Computed values

Q: What does DFT-r2SCAN give for an O atom (bonded to 3 Ga; 3.17 Å from the defect) at an O vacancy (charge 0; the missing O was bonded to 2 Ga; nearest metals Ga at 1.4 Å, Ga at 1.6 Å, Ga at 2.7 Å, Ga at 3.6 Å and Ga at 3.6 Å) in amorphous Ga2O3 (remark: such values missed their lab check; a learned potential made the glass)?
A: The quadrupole coupling C_Q of ¹⁷O is 4.75 MHz and the field-gradient asymmetry η is 0.21.